Computed values

1. a-InGaZnO (In:Ga:Zn = 4:2:3), O atom (bonded to 2 In, 1 Ga and 1 Zn; 3.21 Å from the defect) at an O vacancy holding one H (charge -1; as H on metal; the missing O was bonded to 3 In; nearest metals In at 1.4 Å, In at 2.1 Å, In at 2.3 Å, Zn at 2.9 Å and Zn at 3.3 Å): r²SCAN (remark: such values missed their lab check; a learned potential made the glass; it may ionize in a larger cell; metals trap two of the electrons, and in HSE06 such forms are almost never as stable as charge +1) quadrupole coupling C_Q of ¹⁷O 2.53 MHz, field-gradient asymmetry η 0.78
2. the (102)[010] symmetric tilt grain boundary in rutile SnO2: r²SCAN radius of the largest interstitial hole, to the nearest nucleus 2.03 Å